DFT results

| compound | symmetry | theory | atomic volume [Å³/atom] |
|---|---|---|---|
| KCuZnTe₂ | I-4m2 | HSE06 | 27.9 |
| Fe₄(P₄O₁₃)(PO₄)(P₂O₇) | P-1 | r2SCAN+U | 12.7 |